Simulation summary

CrPt2Pd in P4/mmm, Mn substituting for Cr, 1 in 8 by SevenNet-0 (machine-learned potential) => substitution energy E<sub>sub</sub> -0.21 eV
ordered Hf<sub>0.2</sub>Zr<sub>0.8</sub>Se<sub>1.4</sub>Te<sub>0.6</sub> in P3m1, no. 156, Br<sub>Se</sub> center (site 7 of 7), 1/21 substitution by r2SCAN+D3(BJ) => electronic density of states near the Fermi level (within about 0.4 eV) 0.268 states/eV per atom
full-Heusler AlFeCo<sub>2</sub>, Ag<sub>Co</sub> center, 6.25% Ag doping by DFT (PBEsol) => electronic density of states near the Fermi level (within about 0.4 eV) 0.524 states/eV per atom, spin polarization near the Fermi level -20.96 %, net magnetic moment of the simulation cell (spin only) 39.1 μ_B, max. atomic spin moment m<sub>s</sub> 2.750 μ_B
ordered In<sub>0.6</sub>Ga<sub>0.4</sub>As<sub>0.8</sub>Sb<sub>0.2</sub> in R3m, no. 160, Hg<sub>Ga</sub> center (site 2 of 2), 1/8 substitution by PBEsol+D3(BJ) => calculated gap between the highest occupied and lowest unoccupied levels 0.000 eV
PtFeHf<sub>4</sub> in P4/mcc, no. 124, Ni<sub>Fe</sub> center, 1/4 substitution by HISS => electronic density of states near the Fermi level (within about 0.4 eV) 0.704 states/eV per atom
TiSrF<sub>6</sub> (11-20) surface in R-3m, no. 166, 10.7-Å-thick slab by DFT (LDA) => electron affinity (EA) 5.21 eV
PtY<sub>2</sub>Te in R-3m, no. 166 by PET-MAD-S 1.6 (machine-learned potential) => ΔH<sub>f</sub> -1.45 eV atom⁻¹
GaAuZr<sub>4</sub>N<sub>2</sub> (11-20) surface in P-6m2, no. 187, 6.5-Å-thick slab by PET-OMAD-S (machine-learned potential) => surface formation energy 1.78 J m⁻²
InAg<sub>3</sub>P<sub>2</sub>O<sub>8</sub> in C2/m, no. 12 by hybrid DFT (HSE06) => ΔH<sub>f</sub> -1.63 eV atom⁻¹
Pb2AuI7 in P-1, neutral I interstitial, 30-atom cell by DFT (PBEsol) => calculated gap between the highest occupied and lowest unoccupied levels 0.000 eV
HgCd<sub>2</sub>Te<sub>3</sub> in Cc, no. 9 by DFT (PBEsol) => ΔH<sub>f</sub> -0.30 eV atom⁻¹
W2S3Te, sheet by HISS => calculated largest E<sub>g</sub> near the Fermi energy 2.279 eV, calculated gap between the highest occupied and lowest unoccupied levels 2.279 eV
TlLaSeTe (11-20) surface in R3m, no. 160, 8.9-Å-thick slab by DFT (PBEsol) => ionization potential 4.38 eV
Al<sub>3</sub>Pd<sub>2</sub>Sc<sub>3</sub>Si in P31m, no. 157 by DFT (r2SCAN) => unit cell dimension a 7.100 Å, c lattice constant 3.614 Å
Cr<sub>6</sub>TiP<sub>4</sub> in P-6m2, no. 187 by PET-OMat-S (machine-learned potential) => bulk modulus B 185 GPa
MgSr<sub>8</sub>Ba<sub>2</sub> (100) surface in C2/m, no. 12, 8.3-Å-thick slab by r2SCAN+D4 => electronic density of states near the Fermi level (within about 0.2 eV) 1.422 states/eV per atom
Cd4SnS3Te2 in R3m, (11-20) surface, 8.3 Å film by BEEF-vdW => electron affinity (EA) 4.06 eV
MoTiSe<sub>2</sub>Te<sub>2</sub> in P3m1, no. 156, I<sub>Te</sub> center (next to 3 Mo), 25% I doping by r2SCAN+rVV10 => electronic density of states near the Fermi level (within about 0.4 eV) 0.594 states/eV per atom
PdTeSe in P2<sub>1</sub>/m, no. 11 by hybrid DFT (HSE06) => calculated band gap E<sub>g</sub> 0.00 eV
In<sub>6</sub>NPSb<sub>4</sub> in Pmm2, no. 25, V<sub>In</sub><sup>0</sup> center (next to 2 N), 24-atom supercell by hybrid DFT (HSE06) => electronic density of states near the Fermi level (within about 0.4 eV) 0.201 states/eV per atom
CuGe2As3 in Imm2 by DFT (PBEsol) => ΔH<sub>f</sub> -0.01 eV atom⁻¹
Na2Fe2OSe2 in I4/mmm, (100) surface, 4.0 Å film by DFT (PBEsol) => surface formation energy 0.54 J m⁻²
YbPb in P4/mmm, (110) surface, 7.5 Å film by MVS (remark: doubtful) => electronic density of states near the Fermi level (within about 0.2 eV) 0.612 states/eV per atom
CdHg3Te4 in R3m, (11-20) surface, 6.9 Å film by HISS => ionization potential 5.62 eV